First-principles data

According to r2SCAN+rVV10, calcium indium aluminum selenide (Ca2InAlSe5) (space group Cmc21, No. 36) (evaluated at temperature T = 300 K) has a median speed (heat carriers along the best direction) of 1.3 km/s and a median lifetime (heat carriers along the best direction) of 2.3 ps. According to DFT (r2SCAN), La2MgO2Se2 (space group P-4m2, No. 115) (evaluated at temperature T = 600 K) has a median speed (heat carriers along the worst direction) of 1.9 km/s and a median lifetime (heat carriers along the worst direction) of 19 ps. At the r2SCAN+U level, InGaCrF6 (space group C2) (at 300 K) shows a median speed (heat carriers along the worst direction) of 1.1 km/s and a median lifetime (heat carriers along the worst direction) of 2.8 ps. According to r2SCAN+U, CuFeAsO6 (space group C2/c, No. 15) (evaluated at temperature T = 300 K) has a median speed (heat carriers along the best direction) of 3.1 km/s and a median lifetime (heat carriers along the best direction) of 10 ps. According to DFT (r2SCAN), NaHg2O2I (space group P6222, No. 180) (evaluated at temperature T = 300 K) has a median speed (heat carriers along the worst direction) of 1.1 km/s and a median lifetime (heat carriers along the worst direction) of 16 ps. According to r2SCAN+rVV10, ordered Sc2Te2.5Se0.5 (space group C2/m, No. 12) (evaluated at temperature T = 300 K) has a median speed (heat carriers along the worst direction) of 1.2 km/s and a median lifetime (heat carriers along the worst direction) of 28 ps. At the DFT (r2SCAN) level, La2Fe2O3S2 (space group I4/mmm, No. 139) (evaluated at temperature T = 300 K) shows a median speed (heat carriers along the best direction) of 2.3 km/s and a median lifetime (heat carriers along the best direction) of 2.5 ps. According to DFT (r2SCAN), Sr2CoScPO3 (space group P4/nmm, No. 129) (evaluated at temperature T = 300 K) has a median speed (heat carriers along the worst direction) of 2.9 km/s and a median lifetime (heat carriers along the worst direction) of 9.2 ps. According to r2SCAN+U, VMoO5 (vanadyl molybdate) (space group Cm, No. 8) (evaluated at temperature T = 600 K) has a median speed (heat carriers along the best direction) of 3.5 km/s and a median lifetime (heat carriers along the best direction) of 2.4 ps. According to r2SCAN+rVV10, WMoTe3Se (space group P3m1, No. 156) (evaluated at temperature T = 300 K) has a median speed (heat carriers along the best direction) of 2.0 km/s and a median lifetime (heat carriers along the best direction) of 47 ps. At the DFT (r2SCAN) level, SrSiO3 (strontium metasilicate) (space group Pna21, No. 33) (evaluated at temperature T = 600 K) shows a median speed (heat carriers along the best direction) of 2.4 km/s and a median lifetime (heat carriers along the best direction) of 3.3 ps. According to DFT (r2SCAN), In6S7 (hexaindium heptasulfide) (space group P21/m, No. 11) (evaluated at temperature T = 300 K) has a median speed (heat carriers along the best direction) of 1.1 km/s and a median lifetime (heat carriers along the best direction) of 2.0 ps. At the DFT (r2SCAN) level, Ca3P3N7 (space group P2/c, No. 13) (evaluated at temperature T = 300 K) shows a median speed (heat carriers along the best direction) of 2.4 km/s and a median lifetime (heat carriers along the best direction) of 0.83 ps. At the r2SCAN+rVV10 level, ordered Sn0.5Ge0.5S (space group Pmc21, No. 26) (evaluated at temperature T = 300 K) shows a median speed (heat carriers along the worst direction) of 1.6 km/s and a median lifetime (heat carriers along the worst direction) of 17 ps. At the r2SCAN+rVV10 level, AsO2 (arsenic dioxide) (space group P-1, No. 2) (evaluated at temperature T = 300 K) shows a median speed (heat carriers along the worst direction) of 1.3 km/s and a median lifetime (heat carriers along the worst direction) of 21 ps. At the r2SCAN+rVV10 level, La2OSe2 (space group Pnma, No. 62) (evaluated at temperature T = 600 K) shows a median speed (heat carriers along the worst direction) of 1.2 km/s and a median lifetime (heat carriers along the worst direction) of 11 ps. At the DFT (r2SCAN) level, AgGa5Se4S4 (space group P-42m, No. 111) (evaluated at temperature T = 600 K) shows a median speed (heat carriers along the worst direction) of 1.6 km/s and a median lifetime (heat carriers along the worst direction) of 31 ps. At the r2SCAN+rVV10 level, NbS2F2 (space group P-1, No. 2) (evaluated at temperature T = 600 K) shows a median speed (heat carriers along the worst direction) of 1.6 km/s and a median lifetime (heat carriers along the worst direction) of 21 ps. At the r2SCAN+rVV10 level, WOBr4 (tungsten(VI) oxytetrabromide) (space group I4, No. 79) (evaluated at temperature T = 300 K) shows a median speed (heat carriers along the best direction) of 2.9 km/s and a median lifetime (heat carriers along the best direction) of 4.8 ps. According to r2SCAN+U+rVV10, CsNiBr3 (cesium nickel tribromide) (space group P63/mmc, No. 194) (evaluated at temperature T = 300 K) has a median speed (heat carriers along the worst direction) of 1.1 km/s and a median lifetime (heat carriers along the worst direction) of 7.9 ps. At the DFT (r2SCAN) level, Al5O3N3 (space group Pmm2) (at 300 K) shows a median speed (heat carriers along the best direction) of 4.6 km/s and a median lifetime (heat carriers along the best direction) of 20 ps. According to r2SCAN+rVV10, ordered W0.5Mo0.5S2 (space group P-6m2, No. 187) (evaluated at temperature T = 600 K) has a median speed (heat carriers along the best direction) of 2.7 km/s and a median lifetime (heat carriers along the best direction) of 27 ps. At the DFT (r2SCAN) level, epsilon-bismuth trioxide (space group Pccn, No. 56) (evaluated at temperature T = 300 K) shows a median speed (heat carriers along the worst direction) of 0.86 km/s and a median lifetime (heat carriers along the worst direction) of 11 ps. According to DFT (r2SCAN), K2PtS2 (space group Immm) (at 300 K) has a median speed (heat carriers along the best direction) of 2.4 km/s and a median lifetime (heat carriers along the best direction) of 5.6 ps.